According to PBEsol, trigonal CaInCrF$_{6}$ (P312) has a bulk modulus of 33 GPa.

At the PBEsol level, Ta2BeCo3 (R-3m) shows a bulk modulus of 250 GPa.

At the PBEsol level, AlLiMg2Se4 (Cm, No. 8) shows a bulk modulus of 42 GPa.

According to PBEsol, cubic Mg$_{3}$HgTe$_{4}$ (P$\bar{4}$3m) has a bulk modulus of 38 GPa.

At the PBEsol level, trigonal MoSi$_{5}$Ge$_{6}$ (P3m1) shows a bulk modulus of 82 GPa.

According to PBEsol, cubic Ba$_{2}$YPdO$_{6}$ (Fm$\bar{3}$m) has a bulk modulus of 143 GPa.

According to MACE-MPA-0 (machine-learned potential), Sr4ZnMg (P4/mmm) has a bulk modulus of 18 GPa.

At the SevenNet-l3i5 (machine-learned potential) level, tetragonal SrAuIn$_{2}$Ge (I4mm) shows a bulk modulus of 51 GPa.

According to PET-OMAD-S (machine-learned potential), cubic Sr$_{6}$ZrO$_{8}$ (Fm$\bar{3}$m) has a bulk modulus of 91 GPa.

According to PET-OMAD-S (machine-learned potential), tetragonal KNaMg$_{2}$As$_{2}$ (P4mm) has a bulk modulus of 30 GPa.

According to PET-OMAD-S (machine-learned potential), ZrSi2O6 (P-31m) has a bulk modulus of 248 GPa.

At the PBEsol level, orthorhombic Ti$_{2}$MoAl$_{3}$ (Cmmm) shows a bulk modulus of 140 GPa.

According to PBEsol, monoclinic Al$_{3}$GaS$_{4}$Te$_{2}$ (Cm) has a bulk modulus of 28 GPa.

According to PET-MAD-S 1.6 (machine-learned potential), hexagonal Zr$_{6}$Ga$_{2}$P (P$\bar{6}$2m) has a bulk modulus of 107 GPa.

According to PBEsol, orthorhombic Mg$_{3}$Hf$_{3}$NiPd$_{5}$ (Cmm2) has a bulk modulus of 108 GPa.

According to PBEsol, CrB-type HfAl has a bulk modulus of 124 GPa.